Computed values

Task: estimate the r²SCAN result for a neutral vacancy on the Ba sublattice in BaPt2P2 in I4/mmm, no. 139 (25-atom supercell, elemental reference states).
Answer: defect formation energy 3.98 eV

Task: estimate the r2SCAN+rVV10 result for the neutral B self-interstitial in VB3 in R-3m, no. 166 (in the vanadium-rich limit, using a cell of 32 atoms) (remark: doubtful: it includes the strain energy of another functional's geometry).
Answer: defect formation energy 3.12 eV

Task: estimate the r2SCAN+rVV10 result for a neutral interstitial B atom in Fe3Co5 in R-3m, no. 166 (in the iron-rich limit, using a cell of 32 atoms).
Answer: defect formation energy 1.82 eV

Q: What does GGA-PBEsol give for a neutral W antisite on the Rh site in W3RhB3 in Cmcm, no. 63 (42-atom supercell, elemental reference states)?
A: The defect formation energy is 1.22 eV.

Q: What does PET-OMAD-S (machine-learned potential) give for a neutral vacancy on the N sublattice (next to 1 Hf and 5 Zr) in ordered Hf0.4Zr0.6N in I4/mmm, no. 139 (50-atom supercell, elemental reference states)?
A: The defect formation energy is 3.13 eV.

Q: What does HSE give for a neutral Tl vacancy (6-fold site) in Tl5Se2I in I4/mcm (32-atom cell, from the pure elements) (remark: doubtful: it includes the strain energy of another functional's geometry)?
A: The defect formation energy is 1.10 eV.

Q: What does r2SCAN+SOC give for a neutral vacancy on the W sublattice (site 2 of 2) in Ta3W2N5 in Amm2, no. 38 (50-atom supercell, elemental reference states) (remark: doubtful: it includes the strain energy of another functional's geometry)?
A: The defect formation energy is -2.17 eV.

Task: estimate the HSE result for a neutral Zn-on-Na antisite in post-perovskite NaZnF3 in Cmcm (30-atom cell, from the pure elements) (remark: doubtful: it includes the strain energy of another functional's geometry).
Answer: defect formation energy 4.22 eV

Q: What does r²SCAN give for a neutral O interstitial in Cs2Pd2CoS4 in Fmmm (36-atom cell, from the pure elements)?
A: The defect formation energy is -1.27 eV.

Task: estimate the SevenNet-0 (machine-learned potential) result for a neutral Li interstitial in Cd2BiAsO6 in Cmc21 (40-atom cell, from the pure elements).
Answer: defect formation energy -1.57 eV

Task: estimate the HSE result for a neutral interstitial Li atom in Na2CaZn2O4 in C2/m, no. 12 (27-atom supercell, elemental reference states) (remark: doubtful: it includes the strain energy of another functional's geometry).
Answer: defect formation energy 0.66 eV

Task: estimate the HSE result for a neutral Ni-on-P antisite in ScNi2P2 in P-3m1 (30-atom cell, from the pure elements) (remark: doubtful: it includes the strain energy of another functional's geometry).
Answer: defect formation energy 3.04 eV